DFT results

## amorphous SiO2 with 4.1 OH per nm², gain peak (mostly the umbrella of CH3 bonded to C) in the infrared difference spectrum (after less before, reacting groups only, field normal to the surface, 20 cm-1 line width) of the step O-H* + SiMe3(NEt2) → O-SiMe2(NEt2)* + CH4, 1.5 nm² cell
r2SCAN+rVV10 results
remark: not checked against measurements; one small patch, and a learned potential made the glass; the product may have lower forms
increase in I_IR per cell, reported as one line of the same peak amplitude: 10 km/mol

## clean, 2×1-reconstructed (001) face of silicon, gain peak (mostly the O-H stretch of OH bonded to Si) in the infrared difference spectrum (after less before, reacting groups only, field normal to the surface, 20 cm-1 line width) of the step H2O(g) → OH* + H* (at the two atoms of one dimer (bare Si and bare Ge)), 2.4 nm² cell
r2SCAN+rVV10 results
remark: not checked against measurements; the product may have lower forms
increase in I_IR per cell, reported as one line of the same peak amplitude: 15 km/mol